(101)-oriented alpha-cristobalite SiO2 with a silanol number of 4.9 OH/nm2 (all single silanols), reaction O-NbF4* + H2O → O-NbF3(OH)* + HF (co-reactant's ligand exchange; following O-H* + NbF5 → O-NbF4* + HF; the grafted Nb is bonded to one O and one OH of the surface), computational cell spanning 1.63 nm^2 by RPBE//r2SCAN+rVV10 (remark: r2SCAN+rVV10 missed its lab check on barriers) → intrinsic activation energy (adsorbed state to transition state) 0.71 eV, transition-state energy relative to the separated reactants 0.26 eV, reverse barrier from the adsorbed products 0.00 eV, overall barrier Eb (biggest climb from any state to a downstream state, up to and including desorption) 0.95 eV
hydrogen-passivated Ge(100)-2×1 surface with one hydrogen atom on each dimer atom, etch step H(g) → H (on the site's neighbour Ge), with the surface's Ge-Ge parted (the first reaction of H• near the Ge-Ge back bond of (*Ge)2GeH2; once the site has reacted with 1 H2), lateral cell size: 1.28 nm² by r2SCAN+rVV10 (remark: this method missed its lab check on barriers; another bond may react more easily; no saddle was found; semilocal DFT tends to lower or remove radicals' barriers) → Ea from the start of the path 0.00 eV
Si(110) surface with each topmost Si atom bonded to one H atom, etch step (*Si)(*SiH)2Si• + ClF3(g) → (*Si)(*SiH)2SiF + ClF2(g) (the dangling bond taking F from ClF3), lateral cell size: 1.25 nm² by r2SCAN+rVV10 (remark: this method missed its lab check on barriers; no saddle was found; semilocal DFT tends to lower or remove radicals' barriers) → Ea from the start of the path 0.00 eV